Calculated properties

ordered Si₀.₅Ge₀.₅ (P6₃/mmc), 4 GPa | DFT (PBE) | DOS(EF): 0.350 states/eV per atom
LuV (R3̄m), with the lattice vectors of ScV | DFT (PBE) (remark: doubtful) | DOS(EF): 1.401 states/eV per atom | average electron speed at the Fermi level: 3.610 10⁵ m/s
Cu₅Pt (C2/m) | DFT (PBE) | DOS(EF): 0.360 states/eV per atom
AlC₂PbY₆ (P4/mmm), -1% isotropic strain within the (001) plane | DFT-LDA | DOS(EF): 0.309 states/eV per atom | strain energy: 3.248 meV per atom | mean in-plane stress σ∥ (positive = tensile): -2.352 GPa